| Formula | Functional | Minimum bond length from adsorbed-species tantalum to surface nitrogen [angstrom] | Shortest tantalum-tantalum bond from adsorbate to surface [angstrom] | Minimum bond length from adsorbed-species carbon to surface tantalum [angstrom] | Minimum bond length from adsorbed-species hydrogen to surface tantalum [angstrom] | Minimum bond length from adsorbed-species nitrogen to surface tantalum [angstrom] | d_max(C-C) within the adsorbate [angstrom] |
|---|---|---|---|---|---|---|---|
| TaH2(NH2)Cp2 adsorbed on N-terminated ε-TaN(10-11) | rev-vdW-DF2 | 2.21 | 2.96 | 2.38 | 1.84 | 2.25 | 1.46 |